Simulation summary

In2O3 in the amorphous state, O atom (bonded to 4 In at 2.12 to 2.31 Å), sample 1, generated by quenching, no defect introduced | LAK on r2SCAN geometries (remark: such values missed their lab check; a learned potential made the glass) | C_Q (e²qQ/h) of ¹⁷O 3.24 MHz
F-43m GaAs containing 3.4×10²⁰ cm⁻³ of Si_As defects (1.56% of As sites), periodically doped with neutral impurities, r2SCAN cell parameters from before doping, excluding SOC | TASK on r2SCAN geometries (remark: not checked against measurements) | L-valley offset from the conduction band edge in the undoped material 0.338 eV | doping-induced change in the conduction valley offset EL − Ec -0.017 eV
β-Si3N4(0001) with 6.0 NH2 and 6.0 NH per nm², etch step (*N)SiF3 + H2(g) → *NH + SiHF3(g) (H2 breaking the last Si-N back bond; once the site has reacted with 2 HF; the site also has a dative bond), 1.50 nm² cell | transition-state theory on HSE06-D3(BJ)//r2SCAN+rVV10 with a CCSD(T) cluster correction (remark: r2SCAN+rVV10 missed its lab check on barriers; the reference surface relaxed to a lower form) | log10(r/s⁻¹) for barrier crossing per vacant site from the gas at 1 Torr and 25 °C -32.1 | log10(r/s⁻¹) for barrier crossing per vacant site from the gas at 1 Torr and 250 °C -16.9 | log10(r/s⁻¹) for barrier crossing per vacant site from the gas at 1 Torr and 600 °C -8.8
RP-type layered perovskite Sr5Ti4O13, (001) film at -3% biaxial strain, space group Ccce, the ideal Ruddlesden-Popper cell's axes a ≤ b, single domain at 0 K and fixed strain | DFT (PBEsol) (remark: the same calculation in r2SCAN+rVV10 missed its lab check) | out-of-plane differential permittivity averaged over fields from −1 to +1 MV/cm 105 | P_ind normal to the film (E = 1 MV/cm) 9.20 μC cm⁻² | stored energy density at an out-of-plane field of 1 MV/cm 4.36 J/cm³
electron-impact ion-pair formation from gas-phase CF2BrCF2Br giving CF2BrCF2⁺ and Br⁻, parent molecule: 1,2-dibromotetrafluoroethane | CCSD(T)//ωB97X-D3(BJ) (remark: not checked against measurements) | 0 K thermochemical limit for the reaction 8.41 eV
RuCl4 + AlH3 → RuHCl3 + AlH2Cl (gas-phase ligand exchange) | CCSD(T)//ωB97X-D3(BJ) (remark: not checked against measurements; a ground state's spin is unsure) | 298 K reaction enthalpy -156.0 kJ/mol
aqueous-phase Si–O bond scission in the SiO2 model cluster SiF3-OSiH3 by H2O with the assistance of H2PO4⁻, 3 extra explicit H2O, [etchant] = 1 M, associative pathway | LC-ωPBE-D3(BJ)/SMD//B3LYP-D4 (remark: this method missed its lab check; the change with temperature is unreliable) | log10 of the reaction rate per bond in 1/s from the Eyring equation at 80 °C with 1 M etchant 4.8 | log10 of the reaction rate per bond in 1/s from the Eyring equation at 160 °C with 1 M etchant 5.8
hydrogen-free a-SiOC containing 9 at.% carbon (Si42C10O64 cell), reaction Si-C + H2O → Si-OH + H-C of one molecule with one Si-C bond, cleavage of one 1.94 Å bond chosen for a low-lying transition state, between an attacked Si bonded to 3 O and 1 C and a leaving C bonded to 4 Si at 106°, 110° and 114° to the cleaved bond | r2SCAN on r2SCAN+rVV10 geometries (remark: barely checked against measurements; the glass is a bond-switching model; probably about 0.2 eV too low, to judge by coupled cluster on molecules) | transition-state energy relative to the gas-phase molecule and pristine glass 0.62 eV | barrier to reaction from the molecule's energetically most favourable state beside the bond 1.02 eV
gas-phase DEA reaction WO2H + e⁻ → WO2 + H⁻ | B2GP-PLYP-D3(BJ)//ωB97X-D3(BJ) (remark: not checked against measurements) | 0 K thermochemical limit for the reaction 2.77 eV
elementary step SiF* + H* → HF* + Si* on Mo5Si3(110) with Si termination | harmonic transition-state theory on RPBE//rev-vdW-DF2 | log10(kf/s⁻¹) at 200 °C, per site at unit coverages -13.3 | log10(kf/s⁻¹) at 300 °C, per site at unit coverages -8.6 | log10(kf/s⁻¹) at 400 °C, per site at unit coverages -5.3 | 300 °C reverse rate constant per site at unit coverages, log10(k/s⁻¹) 5.5
amorphous WO3 with 4.1 OH/nm² (model of the native oxide on W), reaction O-H* + HfCp(NMe2)3 → O-Hf(C5H5)(NMe2)2* + HNMe2 (HfCp(NMe2)3 = (cyclopentadienyl)tris(dimethylamido)hafnium), cell footprint 1.46 nm², gas pressure set to 10 Pa | transition-state theory on optB88-vdW//r2SCAN+rVV10 (remark: r2SCAN+rVV10 missed its lab check on sticking probabilities; an upper limit; no saddle was found; one patch of a glass that a learned potential made) | log10 of the site-normalised net rate (s⁻¹) at 150 °C, parallel reactions not considered 4.1 | log10 of the site-normalised net rate (s⁻¹) at 250 °C, parallel reactions not considered 4.1 | log10 of the site-normalised net rate (s⁻¹) at 350 °C, parallel reactions not considered 4.0 | log10 of the site-normalised net rate (s⁻¹) at 450 °C, parallel reactions not considered 4.0
H_i in a supercell of m-HfO2(001) between TaC(001) electrode slabs, sheet concentration of 7.5×10¹³ cm⁻² in monoclinic-phase HfO2, located 9.1 Å from the electrode's outer atomic plane at interface 1 | r2SCAN meta-GGA (remark: one site in one model) | equilibrium defect charge state at the electrode's Fermi level -1 e | defect-induced gain in Bader electrons of the electrode -0.35 | Q_Bader(H) -0.53 e | closest-neighbor bond length of the H atom, to Hf 1.97 angstrom
C15 Pt2Sr, geometry optimized at the r²SCAN level | r2SCAN + Boltzmann transport with a constant mean free path (remark: not checked against measurements) | Δρ⊥/ρ0 (orbital, averaged over three axes, Bλ = 100 T·nm) 1.5 % | Δρ⊥/ρ0 (orbital, averaged over three axes, Bλ = 1000 T·nm) 51 % | ordinary (orbital) longitudinal magnetoresistance averaged over three axes at a field–mean-free-path product of 100 T nm 0.82 % | ordinary (orbital) longitudinal magnetoresistance averaged over three axes at a field–mean-free-path product of 1000 T nm 19 %
gas-phase dissociation PH(OMe) → PH + OCH3 | r2SCAN-D4//ωB97X-D3(BJ) (remark: not checked against measurements) | dissociation energy at 0 K 3.15 eV
gaseous thiophene⁺, doublet, cation of: thiophene | ωB97X-D3(BJ) | carbon–hydrogen bond length 1.082 angstrom | shortest C–C bond distance 1.370 angstrom | longest C–C bond 1.420 angstrom | carbon–sulfur bond length 1.705 angstrom
clean Ru(0001), (cyclopentadienyl)tris(dimethylamido)hafnium adsorbed on a full inhibitor layer of hexanethiol (bound by HexSH → C6H13S* + ½ H2; 5.7 per nm²), less one molecule per cell,, A = 1.57 nm² per cell | transition-state theory on r2SCAN+rVV10 (remark: not checked against measurements; with estimated vibrations) | log10(k_des/s⁻¹) for molecular desorption at 150 °C 11.9